DFT results

formula  case  functional  remark  In 3d5/2 XPS binding energy referred to the vacuum level of the surface before adsorption and calibrated to a single measured peak [eV]
NH2/NH-terminated β-Si3N4(0001) with 6.0 NH2 nm⁻² and 6.0 NH nm⁻²  In atom (bonded to 3 Cl, and to N of the surface) of intact adsorbed InCl3, adsorbed at a surface density of 0.67 × 10¹⁴ per cm²  PBEsol ΔSCF on r2SCAN+rVV10 geometries  its lab check passed, but had no case like this; its calibration, in a metal, may not carry over  449.59
bare amorphous InGaZnO4  In atom (in C4H10In; bonded to 2 C, and to 2 O of the surface) of reacted InEt3 (split into C4H10In (on O) and C2H5 (on In)), coverage 0.86 per nm²  PBEsol ΔSCF on r2SCAN+rVV10 geometries  its lab check passed, but had no case like this; one small patch, and a learned potential made the glass; its calibration, in a metal, may not carry over; other products may be lower  450.05
bare α-Al2O3(0001)  In atom (in CH3In; bonded to C, and to 3 O of the surface) of reacted InMe3 (split into CH3In (on O) and 2 × CH3 (on Al)), coverage 0.73 per nm²  r2SCAN ΔSCF on r2SCAN+rVV10 geometries  its lab check passed, but had no case like this; its calibration, in a metal, may not carry over; other products may be lower  450.29